{"compound": "cyclic C(CH)CHCHCHCHCH adsorbed on the Mo(110) surface", "method": "rev-vdW-DF2", "smallest bond length between C of the adsorbate and Mo of the surface [Å]": 2.13, "smallest bond length between H of the adsorbate and Mo of the surface [Å]": 2.10, "d(C–H) in the adsorbate [Å]": 1.15, "d_max(C-C) within the adsorbate [Å]": 1.48}